Computed values

| Formula | System | Functional | Remark | Result |
|---|---|---|---|---|
| bilayer of a-HfO2 on top of a-In3GaZn2O8 | N on O's site with added H (charge +5; spin moment 1 μB; 1.8 Å into the amorphous In3GaZn2O8 from the interface; nearest its centre are O at 1.7 Å, H at 1.8 Å and N at 1.8 Å) in a stack | PBEsol on HSE06 geometries | atoms' shifts narrowly missed their lab check; one small model of the interface; includes a wider rearrangement of the stack; atoms move off their sites | defect-induced initial-state Zn 2p core-level shift for one atom 3.7 Å from the defect center 0.76 eV; defect-induced initial-state Zn 2p core-level shift for one atom 4.1 Å from the defect center 0.81 eV; defect-induced initial-state O 1s core-level shift for one atom 4.3 Å from the defect center 0.86 eV; defect-induced initial-state In 3d core-level shift for one atom 4.4 Å from the defect center 0.54 eV; defect-induced initial-state O 1s core-level shift for one atom 4.5 Å from the defect center 0.54 eV |
| bilayer of a-Al2O3 on top of a-InGaZnO4 | Cu on Ga's site with added H (charge 0; spin moment 1 μB; 1.5 Å into the amorphous InGaZnO4 from the interface; nearest its centre are Zn at 1.4 Å, O at 1.5 Å and O at 2.0 Å) in a stack | PBEsol on HSE06 geometries | atoms' shifts narrowly missed their lab check; one small model of the interface; includes a wider rearrangement of the stack | defect-induced initial-state Zn 2p core-level shift for one atom 1.4 Å from the defect center 0.53 eV; defect-induced initial-state O 1s core-level shift for one atom 1.5 Å from the defect center 1.39 eV; defect-induced initial-state O 1s core-level shift for one atom 2.0 Å from the defect center 0.32 eV; defect-induced initial-state O 1s core-level shift for one atom 2.3 Å from the defect center 0.54 eV; defect-induced initial-state In 3d core-level shift for one atom 2.6 Å from the defect center 0.28 eV; average initial-state O 1s BE shift due to the defect for 2 atoms 2.7 Å from its center 0.55 eV |
| amorphous SiO2 on amorphous InGaZnO4 | O vacancy with added H and F (charge +2; 2.9 Å into the amorphous InGaZnO4 from the interface; nearest its centre are Zn at 0.9 Å, F at 1.5 Å and O at 1.7 Å) in a stack | PBEsol on HSE06 geometries | atoms' shifts narrowly missed their lab check; one small model of the interface; includes a wider rearrangement of the stack | defect-induced initial-state Zn 2p core-level shift for one atom 0.9 Å from the defect center 0.17 eV; defect-induced initial-state O 1s core-level shift for one atom 1.7 Å from the defect center 0.50 eV; defect-induced initial-state O 1s core-level shift for one atom 2.0 Å from the defect center 0.38 eV; defect-induced initial-state O 1s core-level shift for one atom 2.8 Å from the defect center 1.19 eV; defect-induced initial-state O 1s core-level shift for one atom 2.9 Å from the defect center 0.39 eV; defect-induced initial-state Zn 2p core-level shift for one atom 3.1 Å from the defect center 0.28 eV |